Simulation summary

Q: What does r²SCAN + SOC give for valence-band holes in Cs<sub>3</sub>Bi<sub>2</sub>Br<sub>9</sub> in P-3m1?
A: The absolute Seebeck coefficient S(T = 600 K) at doping level N = 1e+18 cm⁻³ is 658 μV K⁻¹, the absolute Seebeck coefficient S(T = 600 K) at doping level N = 1e+19 cm⁻³ is 460 μV K⁻¹, the absolute Seebeck coefficient S(T = 600 K) at doping level N = 1e+20 cm⁻³ is 261 μV K⁻¹ and the absolute Seebeck coefficient S(T = 600 K) at doping level N = 1e+21 cm⁻³ is 61 μV K⁻¹.

Task: estimate the r²SCAN + SOC result for valence-band holes in GeAs<sub>2</sub>O<sub>7</sub> in P-1 (remark: The holes are so heavy that they may hop rather than move in bands, which the calculation assumes).
Answer: absolute Seebeck coefficient S(T = 600 K) at doping level N = 1e+18 cm⁻³ 781 μV K⁻¹, absolute Seebeck coefficient S(T = 600 K) at doping level N = 1e+19 cm⁻³ 582 μV K⁻¹, absolute Seebeck coefficient S(T = 600 K) at doping level N = 1e+20 cm⁻³ 384 μV K⁻¹ and absolute Seebeck coefficient S(T = 600 K) at doping level N = 1e+21 cm⁻³ 190 μV K⁻¹

Task: estimate the HSE06 + SOC result for hole carriers in C4H6AgN3O3S in P-1 (remark: The holes are so heavy that they may hop rather than move in bands, which the calculation assumes).
Answer: absolute Seebeck coefficient S(T = 600 K) at doping level N = 1e+18 cm⁻³ 807 μV K⁻¹, absolute Seebeck coefficient S(T = 600 K) at doping level N = 1e+19 cm⁻³ 608 μV K⁻¹, absolute Seebeck coefficient S(T = 600 K) at doping level N = 1e+20 cm⁻³ 410 μV K⁻¹ and absolute Seebeck coefficient S(T = 600 K) at doping level N = 1e+21 cm⁻³ 209 μV K⁻¹

Q: What does r²SCAN + SOC give for electrons in Bi12SnO20 in I23?
A: The absolute Seebeck coefficient S(T = 600 K) at doping level N = 1e+18 cm⁻³ is -632 μV K⁻¹, the absolute Seebeck coefficient S(T = 600 K) at doping level N = 1e+19 cm⁻³ is -434 μV K⁻¹, the absolute Seebeck coefficient S(T = 600 K) at doping level N = 1e+20 cm⁻³ is -241 μV K⁻¹ and the absolute Seebeck coefficient S(T = 600 K) at doping level N = 1e+21 cm⁻³ is -78 μV K⁻¹.